DFT results

Calculations on boundary diffusion of B along the commensurate (coincidence) Ir(111)/3C-SiC(111) interface, Si termination (4:3 coincidence cell, rotation angle 30°, SiC strained by 1.9% and 1.9%) with GGA-PBEsol (remark: the same calculation in r2SCAN missed its lab check; an idealized interface) yield an E(substitutional B) − E(most stable B state there) of 1.42 eV and an energy of the B interstitial relative to the lowest-energy B configuration there of 0.00 eV.